crystal & space group & case & method & result \\
\hline
trigonal Te$_6$Zr$_5$ & P-3m1 & - & r2SCAN+SOC & density of states within about 0.4 eV of the Fermi energy 0.561 states/eV per atom \\
cubic Al$_2$Fe & Fd-3m & substitutional Si on the Al site (14-fold site), 1-in-16 replacement & BLYP & density of states within about 0.4 eV of the Fermi energy 0.622 states/eV per atom; total spin moment m$_s$ of the cell 0.004 Bohr magnetons; maximum local spin moment 0.009 Bohr magnetons \\
monoclinic Al$_3$Pd & P2$_1$/m & substitutional Cd on the Al site (3-fold site), 5.56% Cd substitution & HSE06 & density of states within about 0.4 eV of the Fermi energy 0.220 states/eV per atom \\
tetragonal Al$_4$Co$_3$Cu & P4/mmm & neutral Cu on the Al site (8-fold site), 32-atom simulation cell & LAK & density of states within about 0.4 eV of the Fermi energy 0.337 states/eV per atom \\